DFT results

Compound, Symmetry, Case, Theory, Remark, Result
tetragonal MnCo4Ge6, I-42m, "(001) slab, 12.8 Å film", DFT-PBEsol, -, avg. NN distance rNN 2.324 Å; distance between the top and bottom atomic planes of the slab 12.39 Å; shortest interatomic distance 2.208 Å
tetragonal ScPd2In7, I4/mmm, "neutral C in an interstitial position (C_i), 30-atom cell", DFT-PBEsol, -, DOS near EF (about ±0.4 eV) 0.355 states/eV per atom
monoclinic Ba2LaNbO6, C2/m, "substitutional Ca on the Ba site (Ca_Ba), 1 in 6", DFT (r2SCAN), -, cell length a 10.42 Å; cell length b 6.089 Å; lattice parameter c 6.081 Å; mean distance between the dopant and its 5 nearest neighbours 2.443 Å; lattice volume change on a per-atom basis -2.015 %
monoclinic BaSr3SnS5, Cm, -, DFT (r2SCAN), -, theoretical band-gap energy 2.0 eV
cubic MoCu3Se4, P-43m, "substitutional Cl on the Se site (Cl_Se), 1 in 16", MACE-MPA-0 (machine-learned potential), -, substitutional energy 0.1 eV
Ti2Co7, -, "(001) film, about 12 Å thick, with Ir for the outermost Co", DFT-PBEsol, -, avg. NN distance rNN 2.384 Å; thickness excluding van der Waals radii 10.18 Å; substituent–host NN distance in the slab 2.542 Å
TiIr2RhAl4, R-3m, "(11-20) surface, 8.5 Å film", HISS, not the ground state, DOS near EF (about ±0.2 eV) 0.314 states/eV per atom; electron spin polarization in an energy window around EF -12.24 %
trigonal HfTaSe3Te, P3m1, "neutral Se-site vacancy (V_Se) (site 3 of 3), 24-atom cell, from the pure elements", BEEF-vdW, doubtful: it includes the strain energy of another functional's geometry, ΔEf 3.2 eV